First-principles data

LAK on r2SCAN geometries gives an O atom (bonded to 2 Ga and 1 Zn; to 2 Ga and 2 Zn without the defect; 2.90 Å from the defect) at an O vacancy (charge +2; the missing O was bonded to 2 Ga and 1 Zn; nearest metals Ga at 2.3 Å, Ga at 2.8 Å, Zn at 3.4 Å and In at 4.0 Å) in a-InGaZnO₄ (low density, 5.24 g/cc) (remark: such values missed their lab check; a learned potential made the glass) a ¹⁷O quadrupole coupling C_Q (eQV_zz/h) of -4.36 MHz.